| formula | symmetry | case | functional | remark | result |
|---|---|---|---|---|---|
| Cu3NiPt (110) surface | Imm2, No. 44 | 8.4 Å thick layer | r2SCAN | - | surface energy 1.6 J/m2 |
| Hf4NbS10 | C2/m, No. 12 | P_S defect (site 3 of 5), 1-in-30 replacement | SevenNet-0 (machine-learned potential) | doubtful: it includes the strain energy of another functional's geometry | substitutional energy 1.4 eV |
| CuGa2Sc2 | C2/m, No. 12 | - | PET-OMat-S (machine-learned potential) | - | compression modulus 84 GPa |
| TiMnPtAl | F-43m | (110) surface, 6.3 Å film | PBEsol | doubtful | net magnetic moment μ 0.6 μB/atom |
| HfNi2Si2 | I4/mmm, No. 139 | As_Si defect, 1-in-18 replacement | AM05 | - | electronic DOS in a window of about ±0.4 eV centered on the Fermi energy 0.518 states/eV per atom |
| BaBiCl5ILi | P1, No. 1 | - | SevenNet-l3i5 (machine-learned potential) | - | polycrystalline shear wave velocity 1.401 km s⁻¹; elastic-constant Debye temperature TD 146.4 K |
| Co3InSc2 | P6_3/mmc, No. 194 | - | PBEsol | - | formation energy from the elements -0.3 eV per atom |
| Cu3Zr (0001) surface | P6_3/mmc, No. 194 | 4.2 Å thick layer | r2SCAN+SOC | - | surface energy 1.8 J/m2 |
| N3NbSr2 | C2/c, No. 15 | Ta_Nb defect, 1-in-4 replacement | HSE06 | - | substitutional energy -0.3 eV |
| Ti2CoCuAl4 | R-3m | neutral Cu-on-Ti antisite, 32-atom cell, from the pure elements | rev-vdW-DF2 | doubtful: it includes the strain energy of another functional's geometry | formation energy -1.4 eV |
| EuGa4 | I4/mmm, No. 139 | neutral Ga_i defect, Ga-rich environment, 25 atoms per supercell | PBEsol | - | formation energy 2.9 eV |
| AlBa3O6Sc | Cmcm, No. 63 | - | r2SCAN | - | formation energy from the elements -3.2 eV per atom |
| BaCaMnTe3 | Cmcm, No. 63 | neutral Mn_Te defect (6-fold site), periodic cell with 36 atoms | PBEsol | not the ground state | net magnetic moment of the simulation cell (spin only) 33 μ_B; maximum spin magnetic moment on a single atom 4.194 μ_B |
| CdS6Zn5 | Cm, No. 8 | neutral V_S defect (site 5 of 6), periodic cell with 24 atoms | vdW-DF-C09 | - | calculated largest energy gap near the Fermi level 1.628 eV; calculated energy separation between the highest filled and lowest empty states 1.628 eV |
| Ge4SiSn | P1, No. 1 | neutral V_Sn defect (next to 4 Ge), periodic cell with 24 atoms | MGGAC | - | electronic DOS in a window of about ±0.4 eV centered on the Fermi energy 0.123 states/eV per atom |
| AgCa2Cu2 (010) surface | C2/c, No. 15 | 11.1 Å thick layer | PBEsol | - | surface energy 0.9 J/m2 |